Computed values

- BaAg2AlSe4 (I-42m, no. 121): HSE06 cell volume per atom 26 A^3/atom
- Au2GaAsSe4 (I-4, no. 82): PBEsol cell volume per atom 25 A^3/atom
- NbSn (R-3m, no. 166): optPBE-vdW cell volume per atom 21 A^3/atom
- Ba3Au2Zn2P4 (P-3m1, no. 164), -2% biaxial strain in the (0001) plane: MACE-MPA-0 (machine-learned potential) cell volume per atom 24 A^3/atom